TiGeTe4 [Cmc2_1], Sb on the Te site (SbTe) (site 4 of 4), 1 in 24 | rVV10 | substitution energy: 0.49 eV
Sr2ZrAlO6 [Fm-3m], W substituting for Zr, 1 in 4 | vdW-DF3-opt1 (remark: doubtful: it includes the strain energy of another functional's geometry) | substitution energy: -1.04 eV
C11b Cr2Al [I4/mmm], Ir on the Cr site (IrCr), 1 in 18 | hybrid DFT (HSE06) | substitution energy: -2.35 eV
NiAs-type SnCu [P63/mmc], Au substituting for Sn, 1 in 16 | MS-PBEl (remark: doubtful: it includes the strain energy of another functional's geometry) | substitution energy: 0.49 eV
Co2AgS4 [I41/amd], Pb substituting for Ag, 1 in 4 | BEEF-vdW | substitution energy: -0.06 eV
IrGe4 [P3_121], Zr on the Ir site (ZrIr), 1 in 6 | rev-vdW-DF2 (remark: doubtful: it includes the strain energy of another functional's geometry) | substitution energy: 1.30 eV
Cs3SO4F [P-43m], Se on the F site (SeF), 1 in 4 | DFT-PBEsol | substitution energy: 5.81 eV
Ga7As3Sb4 [Cm], Si on the Ga site (SiGa) (site 5 of 7), 1 in 21 | BEEF-vdW (remark: doubtful) | substitution energy: 0.98 eV